Computed values

formula	system	method	remark	log10 of the rate constant from the adsorbed state in s⁻¹ at 250 °C
a-SiO2 surface terminated by 4.1 Si-CH3 nm⁻²	reaction HfCl4 → HfCl3* + Cl*, 1.45 nm² supercell, gas pressure 10 Pa	transition-state theory on HSE06-D3(BJ)//r2SCAN+rVV10	r2SCAN+rVV10 missed its lab check on sticking probabilities; an unconfirmed saddle; may include the release of crowding strain; one patch of a glass that a learned potential made; the slab may have a lower form; with estimated vibrations	-5.9